DFT results

crystal, symmetry, method, remark, formation energy per atom [eV/atom], observed
Sr₂ZnCdO₂Te₂, "Cm, #8", r2SCAN+D3(BJ), doubtful: it includes the strain energy of another functional's geometry, -1.76, -
Ta₃Co₃Rh₂, "Amm2, #38", PBEsol, -, -0.30, -
CaZn2O3, Immm, r²SCAN, -, -2.08, -
HgCN2, I-42d, r²SCAN, -, 0.43, "HgCN2 (phase not stated): formation enthalpy = 276 kJ/mol, or 0.715 eV/atom (298 K)"
H₂InBr₅, "P1, #1", LDA, doubtful: it includes the strain energy of another functional's geometry, -0.76, -
Mo₄Ir₃Pt, "Cmm2, #35", r2SCAN+SOC, -, -0.35, -
Ag2CdGeS2TeSe, P1, LDA, -, -0.28, -
ordered GaP₀.₆As₀.₄, "C2, #5", r2SCAN+rVV10, doubtful: it includes the strain energy of another functional's geometry, -0.48, -
Ba₃SSe₂, "P3̄m1, #164", PBEsol, -, -2.08, -
TiAg₂, "Cmcm, #63", LDA, not the ground state; doubtful: it includes the strain energy of another functional's geometry, -0.01, -
Cu2GeSTeSe, P21, PBEsol, -, -0.18, -
Sc₂MoGa₅, "I4mm, #107", r²SCAN, -, -0.44, -
Ag₂In₂S₃Se, "C2, #5", r2SCAN+SOC, -, -0.58, -
stannite Cu₂CdGeS₄, -, LDA, doubtful: it includes the strain energy of another functional's geometry, -0.51, -
Cs₂SrCd₂S₄, "C2/m, #12", SevenNet-l3i5 (machine-learned potential), -, -1.19, -
RuRh₂Zn, "Cmmm, #65", MACE-MPA-0 (machine-learned potential), -, -0.06, -
YSi2NbO8, I-4m2, TM, -, -3.02, -
MnFeCo₂Ni₈, "Fmm2, #42", optB88-vdW, doubtful: it includes the strain energy of another functional's geometry, -0.02, -
BeHgZnSe₃, "Imm2, #44", PET-OMAD-S (machine-learned potential), -, -0.52, -
InBNP, "R3m, #160", PET-OMAD-S (machine-learned potential), -, -0.22, -
Ga2TeSe2, Cm, r2SCAN+D3(BJ), -, -0.48, -
La₂GeTiO₆, "R3̄, #148", MS0, -, -3.00, -
Hf₂ZrTe₃S₂Se, "Cm, #8", LDA, doubtful: it includes the strain energy of another functional's geometry, -1.18, -
La₂ScAg₃, "P4/mmm, #123", WC, -, -0.25, -